* gaseous AlMe2(NSi2H6), name: (disilylamido)dimethylaluminium: ωB97X-D3(BJ) center-to-ligand Al-C separation 1.949 Å, Al–N distance 1.800 Å, angle C-Al-C 125 °, smallest C–Al–N bond angle 115 °, ∠(C–Al–N)_max 120 °
* gaseous Al(C2H5)2(dmap), dmap: 1-dimethylamino-2-propoxide: PBE0-D3(BJ) Al-C bond length (central atom to ligand) 1.975 Å, Al-N bond length (central atom to ligand) 2.077 Å, Al-O bond length (central atom to ligand) 1.758 Å, net atomic charge of the central Al (IAO analysis) 1.14 e, q(Al) from Bader analysis, central atom 2.39 e